Crystal	System	Method	Remark	¹⁷O quadrupole coupling C_Q (eQV_zz/h) [MHz]
InGaZnO₄ (amorphous, low density, 5.24 g/cm³)	O atom (bonded to 1 In, 1 Ga and 1 Zn; 2.59 Å from the defect) at an O vacancy holding one H (charge +1; as H on metal; the missing O was bonded to 1 Ga and 2 Zn; nearest metals Ga at 1.9 Å, Zn at 2.1 Å, Zn at 2.2 Å, Zn at 3.0 Å and Ga at 3.0 Å)	LAK on r2SCAN geometries	such values missed their lab check; a learned potential made the glass; includes a lasting rearrangement of the glass	4.42